crystal & symmetry & case & functional & result \\
\hline
Sr6YMn(BO3)6 & P-1, no. 2 & - & r2SCAN+U and HSE06 & ωLO,max 1364 1/cm \\
Sr2CuGaO3S & P4/nmm, no. 129 & temp. 300 K & r2SCAN & frequency at 50% cumulative lattice thermal conductivity for 100 nm grains 109 1/cm; frequency at 90% cumulative lattice thermal conductivity for 100 nm grains 404 1/cm \\
BiSe2 & C2/m & at 300 K & r2SCAN+rVV10 & median mean free path of heat carriers 17 nm; median velocity of the phonons responsible for heat conduction 1.4 km s⁻¹; median lifetime of the phonons responsible for heat conduction 12 ps \\
Sr7H12Cl2 & P-6, no. 174 & n-type conduction & HSE06 + SOC & thermoelectric power (TEP) at 900 K with doping of 1e+18 per cubic centimetre -804 uV/K; thermoelectric power (TEP) at 900 K with doping of 1e+19 per cubic centimetre -605 uV/K; thermoelectric power (TEP) at 900 K with doping of 1e+20 per cubic centimetre -407 uV/K; thermoelectric power (TEP) at 900 K with doping of 1e+21 per cubic centimetre -210 uV/K \\